Simulation summary

* Sc6AlN7 (scandium aluminum nitride) in I4/mmm, carbon substituting for nitrogen (C(N)) (site 2 of 4), 14.3% C: r2SCAN a 3.172 angstrom, cell length c 31.20 angstrom, ΔV/V (per-atom volumes) 1.880 %
* MgZrRhCu in F-43m, Hf substituting for Zr, 1 in 8: PET-OMAD-S (machine-learned potential) substitution energy E_sub -0.04 eV